{"formula": "TaW3Se8", "sg": "#44", "xc": "GFN1-xTB (tight binding)", "N(E) within ~0.4 eV of EF [states/eV per atom]": 0.351}
{"formula": "Nb4MoSi3C8", "sg": "#156", "case": "biaxial ε∥ = -0.8%, (0001) plane", "xc": "SOGGA", "N(E) within ~0.4 eV of EF [states/eV per atom]": 0.461}
{"formula": "La2SbTe", "sg": "Imma", "xc": "v2-sregTM", "N(E) within ~0.4 eV of EF [states/eV per atom]": 0.465}
{"formula": "PtTi", "sg": "R-3m", "xc": "EV93", "N(E) within ~0.4 eV of EF [states/eV per atom]": 1.221}
{"formula": "In5AsAlP7", "sg": "#160", "xc": "r2SCAN", "N(E) within ~0.4 eV of EF [states/eV per atom]": 0.140}
{"formula": "La4Bi3Te", "sg": "#13", "case": "biaxial ε∥ = -1%, (100) plane", "xc": "r2SCAN", "N(E) within ~0.4 eV of EF [states/eV per atom]": 0.348, "energy difference ΔE with respect to the unstrained lattice [meV atom⁻¹]": 1.795, "average in-plane stress (σxx + σyy)/2 (tensile > 0) [GPa]": -0.796}
{"formula": "Si5C", "sg": "#10", "xc": "revTPSS", "N(E) within ~0.4 eV of EF [states/eV per atom]": 0.111}
{"formula": "LiCa5Hg5Sn", "sg": "#44", "case": "in the unit cell of LiCa5Zn5Sn", "xc": "HISS", "N(E) within ~0.4 eV of EF [states/eV per atom]": 0.363}
{"formula": "NbMo3Se6Te2", "sg": "#156", "case": "pressure: 2 GPa", "xc": "rev-vdW-DF2", "N(E) within ~0.4 eV of EF [states/eV per atom]": 0.311}
{"formula": "MnFeIr2Co2In2", "sg": "#23", "xc": "r2SCAN", "N(E) within ~0.4 eV of EF [states/eV per atom]": 0.548, "spin polarization around the Fermi energy [%]": -15.13, "maximum spin magnetic moment on a single atom [Bohr magnetons]": 3.628, "E − E(P-4m2 order, 100% unlike pairs) [meV atom⁻¹]": 33.97}
{"formula": "KLa2MnO5", "sg": "#71", "case": "120-degree spiral spin configuration", "xc": "LDA", "N(E) within ~0.4 eV of EF [states/eV per atom]": 0.429, "maximum spin magnetic moment on a single atom [Bohr magnetons]": 1.861}
{"formula": "Rh4CuZnGa2", "sg": "I4mm", "xc": "r2SCAN", "N(E) within ~0.4 eV of EF [states/eV per atom]": 0.576, "E − E(P4/mmm order, 100% unlike pairs) [meV atom⁻¹]": 17.91}
{"formula": "Mn8Co10NiPd", "sg": "I4/mmm", "case": "at 2.5 GPa", "xc": "r2SCAN", "N(E) within ~0.4 eV of EF [states/eV per atom]": 0.847, "spin polarization around the Fermi energy [%]": 27.65, "maximum spin magnetic moment on a single atom [Bohr magnetons]": 2.993}
{"formula": "TcPdO4", "sg": "#14", "xc": "r2SCAN", "remark": "doubtful: a missing or small moment may come from starting with too little spin, or none", "N(E) within ~0.4 eV of EF [states/eV per atom]": 0.494}
{"formula": "La2CoIr3B4C2", "sg": "C222", "xc": "r2SCAN", "remark": "doubtful", "N(E) within ~0.4 eV of EF [states/eV per atom]": 0.537}
{"formula": "Ag5Te2Se", "sg": "#15", "case": "biaxial ε∥ = +2.4%, (001) plane", "xc": "v2-sregTM", "remark": "doubtful: the average over energy may be far from the value at the Fermi level itself, and can even change the other way", "N(E) within ~0.4 eV of EF [states/eV per atom]": 0.421}
{"formula": "W5Mo7", "sg": "#10", "xc": "LDA", "remark": "doubtful", "N(E) within ~0.4 eV of EF [states/eV per atom]": 0.578}
{"formula": "ZrNb3Se8", "sg": "R-3m", "case": "-1.2% biaxial strain in the (0001) plane", "xc": "HSE06", "N(E) within ~0.4 eV of EF [states/eV per atom]": 0.349}
{"formula": "Au4ZnCdO8", "sg": "F-43m", "xc": "rSCAN", "remark": "doubtful: the cells may be in different spin or electronic states, so their differences needn't come from the stated change", "N(E) within ~0.4 eV of EF [states/eV per atom]": 0.858}
{"formula": "Pu4LuCo3", "sg": "#140", "xc": "r2SCAN", "remark": "doubtful", "N(E) within ~0.4 eV of EF [states/eV per atom]": 1.473, "spin polarization around the Fermi energy [%]": 64.38, "shear modulus (VRH average) [GPa]": 18.07, "modulus of elasticity (Hill average) [GPa]": 49.47, "c11 [GPa]": 100.4, "c12 [GPa]": 69.12}
{"formula": "Ta2CrGe3C6", "sg": "#156", "case": "in the unit cell of Ta2TiGe3C6", "xc": "PBEsol", "N(E) within ~0.4 eV of EF [states/eV per atom]": 0.332, "spin polarization around the Fermi energy [%]": 14.16, "shear modulus (VRH average) [GPa]": 87.39, "modulus of elasticity (Hill average) [GPa]": 221.9, "c11 [GPa]": 331.4, "c12 [GPa]": 96.65}
{"formula": "NiRhF6", "sg": "#163", "xc": "GAM", "N(E) within ~0.4 eV of EF [states/eV per atom]": 0.652, "spin polarization around the Fermi energy [%]": -73.58, "maximum spin magnetic moment on a single atom [Bohr magnetons]": 1.723}
{"formula": "W2IrRh3Al2", "sg": "#38", "xc": "OFR2", "N(E) within ~0.4 eV of EF [states/eV per atom]": 0.353}
{"formula": "Ta2MoAl7Co", "sg": "Cm", "xc": "r2SCAN+rVV10", "N(E) within ~0.4 eV of EF [states/eV per atom]": 0.382}
{"formula": "BaMoWO6", "sg": "#149", "xc": "r2SCAN", "N(E) within ~0.4 eV of EF [states/eV per atom]": 0.266, "spin polarization around the Fermi energy [%]": 99.23, "maximum spin magnetic moment on a single atom [Bohr magnetons]": 1.572}
{"formula": "La4Pd3Rh", "sg": "P-1", "case": "P1 order with 25% unlike pairs", "xc": "HSE06", "N(E) within ~0.4 eV of EF [states/eV per atom]": 0.592}
{"formula": "HfV3Co4Si4", "sg": "Pm", "xc": "LDA", "N(E) within ~0.4 eV of EF [states/eV per atom]": 0.787}
{"formula": "TaNbWMo", "sg": "Cmmm", "xc": "LDA", "N(E) within ~0.4 eV of EF [states/eV per atom]": 0.733}
{"formula": "Ba5Ga5Sn", "sg": "P-6m2", "case": "+1.2% biaxial strain in the (0001) plane", "xc": "r2SCAN+D3(BJ)", "N(E) within ~0.4 eV of EF [states/eV per atom]": 0.354, "energy difference ΔE with respect to the unstrained lattice [meV atom⁻¹]": 2.103, "average in-plane stress (σxx + σyy)/2 (tensile > 0) [GPa]": 0.787}
{"formula": "L12 Ni3In", "case": "FM state", "xc": "TPSS", "N(E) within ~0.4 eV of EF [states/eV per atom]": 0.974, "spin polarization around the Fermi energy [%]": -33.96, "maximum spin magnetic moment on a single atom [Bohr magnetons]": 0.272}
{"formula": "HfW4Si3C8", "sg": "#156", "xc": "BLYP", "N(E) within ~0.4 eV of EF [states/eV per atom]": 0.447}
{"formula": "WNbSeTe3", "sg": "P3m1", "case": "+2.25% shear strain between [1-100] and [11-20]", "xc": "TM", "N(E) within ~0.4 eV of EF [states/eV per atom]": 0.495}